Simulation summary

HSE03 run on tetragonal In₂La₄O (100) (#139), 9.8 Å film finished: D(E) averaged from about 0.2 eV below to about 0.2 eV above EF = 0.719 states/eV per atom
LDA run on cubic Ir₃Mn (#221) finished: net magnetic moment μ = 0.44 Bohr magnetons per atom